Computed values

Crystal; Symmetry; System; Theory; Remark; Result
gallium zinc oxide (amorphous, 1 Ga per 1 Zn); -; "Zn atom (bonded to 4 O; to 3 O without the defect; 3.39 Å from the defect) at interstitial H (charge +1; as a hydroxyl; nearest metals Zn at 2.3 Å, Ga at 2.6 Å, Ga at 2.6 Å, Zn at 2.6 Å and Zn at 2.7 Å)"; LAK on r2SCAN geometries; "such values missed their lab check; a learned potential made the glass"; ⁶⁷Zn quadrupolar coupling constant C_Q 45.6 MHz
zinc-blende SiGe; -; Y substituting for Si (YSi), an ordered alloy, charge 0, spin 1/2, about Cs symmetry, nucleus: Si with 4 Ge at 2.38 to 2.41 Å, 5.28 Å from the atom with the most spin, mean of 2 alike; HSE06; "sensitive to the k-mesh; the isotropic part lacks core polarization"; "smallest-magnitude principal value of the ²⁹Si hyperfine tensor -4.23 MHz; median-magnitude eigenvalue of A(²⁹Si) -4.52 MHz; largest-magnitude principal value of the ²⁹Si hyperfine tensor -5.94 MHz"
gaseous Ru(allyl)(cod); -; name: (allyl)(1,5-cyclooctadiene)ruthenium; binary-encounter-Bethe (BEB) theory on G0W0 levels//ωB97X-D3(BJ); not checked against measurements; "total ionization cross section at an incident electron energy of 8 eV 0.277 Å²; total ionization cross section at an incident electron energy of 10 eV 1.98 Å²; total ionization cross section at an incident electron energy of 12 eV 4.22 Å²; total ionization cross section at an incident electron energy of 15 eV 8.88 Å²; total ionization cross section at an incident electron energy of 20 eV 17.2 Å²; total ionization cross section at an incident electron energy of 30 eV 28.8 Å²"
initially bare tetragonal SrTiO3(001), SrO-ended, after replacing 2.5 O per nm² by S; -; surface unit cell of 1.21 nm²; HSE06//r2SCAN+rVV10; -; "highest occupied energy level in the top half of the slab with respect to vacuum -6.01 eV; lowest empty level of the top half of the slab, measured from vacuum -2.93 eV"
Zn on In's site with added H near the interface of amorphous HfO2 on amorphous In2O3; -; 3.1 Å into the amorphous In2O3 from interface 1; HISS; "one site in one model; includes a wider rearrangement of the stack; its depth differs with its charge; not checked against measurements"; binding energy of H relative to a free H atom (positive if bound), charge state 0 before and after binding 5.85 eV
V_Ga near the interface of pseudomorphic Al0.5Ga0.5N on GaN(0001); -; 3.5 Å deep in Al0.5Ga0.5N, from interface 2 (N-polar (000-1) GaN against Al0.5Ga0.5N), 4-fold N coordinated; r2SCAN; "one site in one model; one charge is only metastable; a broken-symmetry spin state; the same calculation in HSE06 missed its lab check"; +1/0 trap level above the GaN valence band edge -0.15 eV
amorphous In-Ga-Zn oxide (In:Ga:Zn = 3:1:1); -; "O atom (bonded to 4 In; 3.44 Å from the defect) at interstitial H (charge +1; as a hydroxyl; nearest metals In at 2.3 Å, In at 2.6 Å, In at 2.7 Å, In at 2.9 Å and In at 3.3 Å)"; r2SCAN; "such values missed their lab check; a learned potential made the glass; includes a lasting rearrangement of the glass"; "nuclear quadrupole coupling constant C_Q of ¹⁷O 2.03 MHz; EFG asymmetry parameter η 0.29"
SiH3SiH2 adsorbate on tetragonal MoSi2(112) (Si termination) precovered with C6H6 at 1.8 nm⁻²; -; 1.65 nm² surface supercell; r2SCAN+rVV10//rev-vdW-DF2; "the same calculation in rev-vdW-DF2 missed its lab check on clean surfaces; the clean surface's cell may differ in width"; change in adsorption energy relative to the clean surface (positive = weaker binding) 0.22 eV
indium zinc oxide (amorphous, 1 In per 2 Zn); -; "In atom (bonded to 5 O; 3.09 Å from the defect) at an O vacancy with one H 4.2 Å away (charge -1; as H on metal; the missing O was bonded to 2 In and 2 Zn; the metals nearest to the vacant site are In at 1.6 Å, Zn at 2.0 Å, Zn at 2.5 Å, In at 3.1 Å and Zn at 3.3 Å)"; r2SCAN; "such values missed their lab check, which had only other elements; a learned potential made the glass; it may ionize in a larger cell; metals trap two of the electrons, and in HSE06 such forms are almost never as stable as charge +1"; "QCC C_Q for In-115 -227 MHz; EFG asymmetry parameter η 0.70"
Ni; #225; self-supporting film (orientation (111), thickness 3 nm), thickness of 15 atomic planes; PBEsol; this method missed its lab check on elements' work functions; electron work function 5.22 eV
(101) surface of α-cristobalite SiO2 with 4.9 Q³ silanols/nm²; -; band of the torsion of OH bonded to Si (one mode per cell) at the reacting site after the step Mg-O-H* + HfCl4 → Mg-O-HfCl3* + HCl (earlier: MgCp2 binds at O-H and loses Cp as CpH, then H2O replaces the grafted group's Cp with OH, releasing CpH), 1.6 nm² supercell; rev-vdW-DF2; "not checked against measurements; the product may have lower forms; less sure, as it couples to atoms that were held"; I_IR per cell (E ⊥ surface) 0.0 km/mol
amorphous In2O3; -; In atom (bonded to 6 O at 2.09 to 2.51 Å), defect-free, quenched sample 7; LAK on r2SCAN geometries; "such values missed their lab check, which had only other elements; a learned potential made the glass"; QCC C_Q for In-115 281 MHz
the reaction H2O* → OH* + H* on Mo(110) precovered with 2.3 (EtCp) per nm²; -; 1.75 nm² cell; harmonic transition-state theory on r2SCAN+rVV10//rev-vdW-DF2; the same calculation in rev-vdW-DF2 missed its lab check on clean surfaces' barriers; "base-10 logarithm of the forward reaction rate constant in s⁻¹ at 200 °C 12.2; base-10 logarithm of the forward reaction rate constant in s⁻¹ at 300 °C 12.4; base-10 logarithm of the forward reaction rate constant in s⁻¹ at 400 °C 12.5; lg(k_rev/s⁻¹) at 300 °C, site-normalised, unit coverages -2.9"
monoclinic HfO2; #14; Sr substituting for Hf complexed with S substituting for O (SrHf–SO), charge 0, on the O site with 3 Hf at 2.04 to 2.14 Å, atom: Sr with 6 O at 2.26 to 2.48 Å and 1 S at 2.72 Å, part of the defect; r2SCAN ΔSCF; such values missed their lab check, which had only other elements; "Sr 3d binding energy minus that of strontium substituting for hafnium in charge state -2 1.06 eV; initial-state component of the Sr 3d XPS chemical shift, referenced to strontium substituting for hafnium in the -2 charge state 1.15 eV; Sr 3d XPS shift due to final-state effects (referenced to strontium substituting for hafnium in the -2 charge state) -0.09 eV"
Si(110):H (1 H per top Si); -; "etch step (*Si)(*SiH)Si(OH)2 + H2O(g) + H2O(g) → (*Si)Si(OH)3 + *SiH2 + H2O(g) (H2O breaking the Si-Si chain bond, with a second H2O as the proton's relay; once the site has reacted with 1 H2O), 1.25 nm² supercell"; HSE06-D3(BJ)//r2SCAN+rVV10; its k-points omit Γ, so the gap may be too wide; bottom of the slab's unoccupied states relative to vacuum at the end of the step, with any evolved gas removed -2.77 eV
H interstitial in an amorphous In-W mixed oxide (In:W = 5:1 by moles of metal); -; 165-atom supercell, sample 5; HSE06 (relaxed in HSE06) + transition-state theory with r2SCAN prefactors; "a learned potential made the glass; the activation energy is too high, to judge by measurements on In-Ga-Zn oxides"; "common logarithm of the defect's diffusion coefficient in cm² s⁻¹, charge state +1, 100 °C -15.1; common logarithm of the defect's diffusion coefficient in cm² s⁻¹, charge state +1, 200 °C -12.3; common logarithm of the defect's diffusion coefficient in cm² s⁻¹, charge state +1, 300 °C -10.4; common logarithm of the defect's diffusion coefficient in cm² s⁻¹, charge state +1, 400 °C -9.1"